Crystal; Space group; System; Theory; Remark; Result
HfZrO4; Pc; F on O's site next to Si on Hf's site, polar orthorhombic phase, Hf and Zr in alternate (001) planes, charge 0, spin 1/2, on the O site with 2 Hf and 1 Zr at a mean 2.11 Å, about C1 symmetry, nucleus: O with 1 Hf at 2.09 Å and 2 Zr at 2.09 to 2.17 Å, 2.53 Å from the atom with the most spin; HSE06; this charge is never the stable one; "¹⁷O isotropic hyperfine coupling constant -33.3 MHz; anisotropic part b of the ¹⁷O hyperfine interaction (A∥ = a_iso + 2b) -4.43 MHz; ¹⁷O quadrupolar coupling constant CQ 1.45 MHz; asymmetry parameter of the electric-field-gradient (EFG) tensor 0.55; Voronoi spin population of the atom 0.043 electrons; net s-electron spin within the atom's projector augmented-wave sphere 0.004 electrons"
m-hafnium(IV) oxide; -; Hf-site Mg neighboring the O vacancy (MgHf–VO), O site, CN = 3 (Hf), d_avg = 2.08 Å, M = 1 μB (q = -1), 0 μB (q = -2), metastable at q = -2; HSE06 + one-dimensional multiphonon theory; such values missed their lab check badly, and real capture can be far faster; "electron-capture cross section of the -1 charge state at 300 K, direct multiphonon process 1.2e-17 cm²; electron-capture cross section of the -1 charge state at 150 K, direct multiphonon process 2.8e-18 cm²; electron-capture cross section of the -1 charge state at 450 K, direct multiphonon process 2.3e-17 cm²; electron capture coefficient Cn at 300 K by direct multiphonon capture, initial charge state -1 1.1e-10 cm³/s; thermal activation energy of σn near 300 K, electron capture at q = -1 0.05 eV"